Computed values

| Compound | System | Method | Remark | Result |
|---|---|---|---|---|
| hydroxylated monoclinic ZrO2(-111), with 4.5 bridging OH per nm² | C atom (bonded to H, C and N; 1.6 Å above the adsorbate-free surface's top heavy atom) of intact adsorbed imidazole, coverage 0.75 per nm² | HSE06 ΔSCF on r²SCAN+rVV10 geometries | not checked against measurements | core-level C 1s binding-energy shift (relative to C bonded to H, C and N in gaseous imidazole, 1.37 and 1.37 Å from its heavy neighbours) -0.22 eV |
| a-In-Ga-O (cation ratio In:Ga = 2:1) | Ga atom (bonded to 5 O; 3.87 Å from the defect) at two interstitial H from a split H2 (charge 0; as one H on metal and a hydroxyl; the metals nearest to either H are In at 1.7 Å, Ga at 2.5 Å, In at 2.7 Å, In at 2.8 Å and In at 3.0 Å) | HSE06 on r²SCAN geometries | such values missed their lab check; a learned potential made the glass | quadrupole coupling C_Q of ⁷¹Ga 8.0 MHz |